Computed values

SnGeBi4Te8, sheet
functional: DFT (PBEsol)
electron affinity: 4.33 eV

monoclinic Al$_5$InAs$_5$Sb (space group Cm, #8), neutral As vacancy (site 1 of 5), calculated in a cell of 36 atoms
functional: DFT (r2SCAN)
calculated widest gap near the Fermi level: 0.325 eV
calculated gap between filled and empty levels: 0.000 eV

hexagonal NbTaIn$_2$N$_4$ (space group P$\bar{6}$m2, #187), C incorporated on the N sublattice (next to 3 In and 3 Nb), doped with 25% carbon
functional: rev-vdW-DF2
density of states within about 0.4 eV of the Fermi level: 0.369 states/eV per atom

AlScO$_3$ perovskite (space group Pnma, #62), Ge incorporated on the Al sublattice, doped with 25% germanium
functional: DFT (PBEsol)
calculated widest gap near the Fermi level: 3.583 eV
calculated gap between filled and empty levels: 0.000 eV

A-type Y$_2$O$_3$ (space group P$\bar{3}$m1, #164), Rh incorporated on the Y sublattice, 1 out of 12
functional: DFT (PBEsol)
substitution energy: 8.43 eV

monoclinic AlIn$_3$P$_3$Sb (space group Pm, #6)
functional: DFT (PBEsol)
calculated gap between filled and empty levels: 0.000 eV

triclinic InLiI$_4$O$_{12}$ (space group P$\bar{1}$, #2), free-standing 2D crystal, 1-layer
functional: HSE06+D3
electron affinity: 3.11 eV

tetragonal InLa$_5$Te$_4$ (space group I4/m, #87), S incorporated on the Te sublattice, 1 out of 16
functional: DFT (r2SCAN)
lattice constant a: 10.28 Å
lattice constant c: 6.484 Å
mean distance from the doped site to its 6 nearest neighbours: 3.076 Å
change in volume per atom: -1.384 %

NiAs-type CuSn, Sb incorporated on the Sn sublattice, 1 out of 16
functional: r2SCAN+SOC
substitution energy: 0.08 eV

orthorhombic Al$_4$Ni$_2$ScCa (space group Amm2, #38)
functional: DFT (PBEsol)
density of states within about 0.2 eV of the Fermi level: 0.522 states/eV per atom
shear modulus (Hill average): 55.26 GPa
Young's modulus (Hill average): 137.5 GPa
Poisson's ratio (Hill average): 0.244
longitudinal speed of sound in a polycrystal: 6.492 km/s
transverse speed of sound in a polycrystal: 3.775 km/s

monoclinic RuPSe (space group P2$_1$/c, #14), Te incorporated on the P sublattice, doped with 25% tellurium
functional: DFT (PBEsol)
calculated gap between filled and empty levels: 0.000 eV

tetragonal Pd$_4$HfMg$_3$ (space group I4/mmm, #139), neutral Hf vacancy, calculated in a cell of 32 atoms
functional: DFT (r2SCAN)
mean outward shift of the defect site's first shell of neighbours: -0.035 Å
largest shift of a host atom: 0.087 Å

NbRu2Ni (space group P4/mmm), Ta substituting for Nb, 1 in 8
functional: DFT (r2SCAN)
lattice constant a: 3.836 Å
lattice constant c: 3.723 Å
mean distance from the doped site to its 12 nearest neighbours: 2.683 Å
change in volume per atom: 0.002 %

Ti2WAl (space group Fm-3m), (110) surface, 6.7 Å film
functional: hybrid DFT (HSE06)
remark: doubtful: it includes the strain energy of another functional's geometry
surface energy: 2.42 J/m²

(010) monoclinic GaIn$_2$P$_2$As surface (space group Cm, #8), 6.1-Å-thick slab
functional: HSE03
calculated smallest direct gap: 1.414 eV

GeS2 (space group I-42d), Ti substituting for Ge, 1 in 10
functional: DFT (r2SCAN)
substitution energy: -2.42 eV